First-principles data

Crystal	Symmetry	Theory	Computed excess of the least direct gap over the band gap in mBJ [eV]
Al2InN3	Cmc2_1	mBJ	0.02